Simulation summary

Compound & Space group & Method & Remark & Result \\
\hline
Al3Sc2Au2Zn & P-4m2 & HSE06 & - & energy of formation -0.51 eV/atom \\
TiPt2Ga & P63/mmc & PBEsol & without LO-TO splitting & top optical phonon 246 cm-1 \\
CSi4 & Imm2 & HSE06 & - & density of states within about 0.2 eV of the Fermi level 0.027 states/eV per atom \\
ZrNbW & Imma & HSE06 & - & calculated band gap 0.00 eV \\